Calculations on adsorbed CH₃CHC on Al/Co-terminated CoAl(110) with rev-vdW-DF2 yield a shortest bond from adsorbate C to surface Co of 1.77 Å, a shortest bond from adsorbate C to surface Al of 2.41 Å, a longest C-C bond length within the adsorbate of 1.51 Å and a C-H bond length within the adsorbate of 1.10 Å.